{"compound": "monoclinic HfO2", "space_group": "P21/c", "system": "Sn on Hf's site next to interstitial O, charge +1, spin 1/2, about C1 symmetry, nucleus: O with 1 O at 1.37 Å and 2 Hf at 2.16 to 2.55 Å, part of the defect and with the most spin", "method": "HSE06", "remark": "the sign means little, as η is near 1", "nuclear quadrupole coupling constant of ¹⁷O [MHz]": 14.4, "EFG asymmetry parameter η": 0.98}
{"compound": "α-cristobalite SiO2(101) with 2.4 –OSiMe3 and 2.4 OH per square nanometre", "system": "reaction O-H* + InMe3 → O-InMe2* + CH4 (first ligand exchange), 1.63 nm² supercell", "method": "transition-state theory on rev-vdW-DF2//r2SCAN+rVV10", "remark": "r2SCAN+rVV10 missed its lab check on barriers", "log10 of the number of barrier crossings per second per free site from the gas at 1 Torr and 100 °C": -2.2, "log10 of the number of barrier crossings per second per free site from the gas at 1 Torr and 200 °C": -1.9, "log10 of the number of barrier crossings per second per free site from the gas at 1 Torr and 300 °C": -1.7, "log10 of the number of barrier crossings per second per free site from the gas at 1 Torr and 400 °C": -1.5, "common logarithm of the rate coefficient in s⁻¹ for reaction from the adsorbed state at T = 100 °C": 5.1, "common logarithm of the rate coefficient in s⁻¹ for reaction from the adsorbed state at T = 200 °C": 6.7}
{"compound": "hydroxylated β-Ga2O3(010) at a terminal OH coverage of 5.8 nm⁻² and a bridging OH coverage of 5.8 nm⁻²", "system": "C atom (in C8H26HfN4; bonded to 3 H and N; one of 8 alike) of reacted Hf(NMe2)4 (turned into C8H26HfN4 (with H2 from the slab, on O)), adsorbate coverage of 0.73 per nm²", "method": "HSE06 ΔSCF on r2SCAN+rVV10 geometries", "remark": "not checked against measurements; other products may be lower", "C 1s core-level shift (CLS) vs. C bonded to 3 H and N in gas-phase TDMAH, averaged over 8 such atoms [eV]": -0.06}
{"compound": "amorphous phase of InGaZnO4 (270 K/ps quench)", "system": "In atom (with a share of the trapped electrons; neighbours O at 2.16, 2.28, 2.37 and 2.57 Å; nearest metal Zn at 2.99 Å; 2.62 Å from the defect) at interstitial H (charge -1; as a hydroxyl; nearest metals In at 2.4 Å, In at 2.6 Å, Zn at 2.6 Å, Zn at 2.8 Å and Ga at 2.9 Å)", "method": "LAK on r2SCAN geometries", "remark": "such values missed their lab check, which had only other elements; a learned potential made the glass; it may ionize in a larger cell; metals trap two of the electrons, and in HSE06 such forms are almost never as stable as charge +1; includes a lasting rearrangement of the glass", "¹¹⁵In NQCC (C_Q) [MHz]": -257, "EFG asymmetry parameter η": 0.68}